cobalt disilicide (space group Fm-3m, no. 225) (fluorite structure, P = −2 GPa, (001)[110] shear, remaining stress components relaxed, shear stress and strain measured from the hydrostatically stretched reference) was studied in DFT-r2SCAN (remark: past the first instability in r2SCAN), where its d(Co–Si) of the most stretched bond at shear strain γ = 14% equals 2.376 angstrom.